Calculated properties

Within r²SCAN, tetragonal copper manganese arsenide is found to have a mean Bader basin volume (Mn) of 12.3 Å³, a mean Bader basin volume (Cu) of 11.9 Å³ and a mean Bader basin volume (As) of 21.1 Å³.
SrTiRuO6 (P2) was studied in r²SCAN, where its volume equals 13.6 Å³ per atom.